DFT results

At the PBEsol+SOC level, trigonal Nd$_{2}$O$_{2}$S (#164) shows a largest single-site spin moment (m$_{max}$) of 2.778 μ_B and a largest single-atom μ$_{orb}$ (magnitude) of 2.074 μ_B.

At the HISS level, monoclinic Cl$_{6}$ErNa$_{3}$ (#14) shows a largest single-site spin moment (m$_{max}$) of 2.986 μ_B.

According to vdW-DF2, tetragonal CrH$_{5}$Rb$_{2}$ (#123) (remark: not the ground state) has a largest single-site spin moment (m$_{max}$) of 2.875 μ_B.

At the r2SCAN+rVV10 level, rhombohedral CoO$_{6}$RuSr$_{3}$ (#167) shows a largest single-site spin moment (m$_{max}$) of 2.638 μ_B.